- OH/NH-terminated β-Si₃N₄(0001) (6.0 OH nm⁻², 6.0 NH nm⁻²), band of the O-H stretch of hydrogen-bonded OH bonded to Si (one mode per cell) at the reacting site after the step O-H* + HfCl4 → O-HfCl3* + HCl, 1.5 nm² cell: HSE06-D3(BJ) (remark: such values missed their lab check in r2SCAN+rVV10; the product may have lower forms) harmonic frequency 3746 cm⁻¹
- OH-terminated α-cristobalite SiO₂(101) with 4.9 single Si-OH groups per nm², band of the skeletal bend at N bonded to two C and Mo (mixed with the skeletal bend at Mo bonded to three N and O; torsion of CH3 bonded to N; one mode per cell) at the reacting site before the step O-Mo(NMe2)3* → O-MoH(NMe2)2* + MeN=CH2 (earlier: Mo(NMe2)4 binds at O-H and loses NMe2 as HNMe2), 1.6 nm² cell: GGA-PBEsol (remark: such values missed their lab check in r2SCAN+rVV10; less sure, as it couples to atoms that were held) harmonic frequency 296 cm⁻¹
- aminated monoclinic HfO2(001), with 3.8 bridging NH2 and 3.8 bridging OH per nm², band of the bend of OH bonded to two Hf (the higher in wavenumber of 2 such; 3 modes per cell) at the reacting site before the step N-H* + MoO2Cl2 → N-MoO2Cl* + HCl, 1.1 nm² cell: GGA-PBEsol (remark: such values missed their lab check in r2SCAN+rVV10) mean harmonic wavenumber weighted by IR intensity 1205 cm⁻¹
- otherwise adsorbate-free Si(001)(2×1), band of the scissor of SiH2 bonded to two Ge (one mode per cell) at the reacting site before the step SiH2* → SiH* + H* (bridging neighbouring atoms of two dimers in one row (Ge and Ge)), 2.4 nm² cell: rev-vdW-DF2 harmonic frequency 874 cm⁻¹